Computed values

At the PBEsol level, CsLiSnCl6 [P312] shows a Hill shear modulus of 5.87 GPa, an aggregate Young's modulus Y (VRH) of 15.41 GPa, a second-order elastic constant C11 of 23.39 GPa, a second-order elastic constant C12 of 9.61 GPa, a second-order elastic constant C13 of 9.16 GPa and a second-order elastic constant C33 of 20.22 GPa.
According to PET-MAD-S 1.6 (machine-learned potential), LiZrIn6 [P4/mmm] has a Hill shear modulus of 26.51 GPa, an aggregate Young's modulus Y (VRH) of 69.05 GPa, a second-order elastic constant C11 of 93.87 GPa, a second-order elastic constant C12 of 47.10 GPa, a second-order elastic constant C13 of 37.99 GPa and a second-order elastic constant C33 of 90.98 GPa.
At the PBEsol level, Al6P2AsSb3 [P3m1] shows a Hill shear modulus of 34.28 GPa, an aggregate Young's modulus Y (VRH) of 87.34 GPa, a second-order elastic constant C11 of 115.1 GPa, a second-order elastic constant C12 of 40.07 GPa and a second-order elastic constant C13 of 35.04 GPa.
At the PET-OMAD-S (machine-learned potential) level, TiZrSnC [P-6m2] shows a Hill shear modulus of 79.91 GPa, an aggregate Young's modulus Y (VRH) of 198.0 GPa, a second-order elastic constant C11 of 227.6 GPa, a second-order elastic constant C12 of 75.98 GPa, a second-order elastic constant C13 of 73.90 GPa and a second-order elastic constant C33 of 233.6 GPa.